DFT results

With DD-PBE0 on HSE06 geometries, we obtain for a substitutional indium impurity at the hafnium site (In_Hf) in HfO2 [Pca21] (charge 0, spin 1/2, about C1 symmetry, nucleus: Hf with 7 O at 2.04 to 2.22 Å, 2.04 Å from the atom with the most spin) (remark: a lower, rearranged state exists; the electron may be partly the host's own; the isotropic part lacks core polarization) an isotropic hyperfine coupling constant of ¹⁷⁷Hf of -23.8 MHz and a dipolar ¹⁷⁷Hf hyperfine coupling constant T (A∥ = a_iso + 2T) of 0.65 MHz.